Calculated properties

r²SCAN with HSE06 band edges run on SiGe(001)/AuIn2 interface (remark: this method failed its lab check) finished: ΦBn = 0.80 eV, ΦBp = 0.23 eV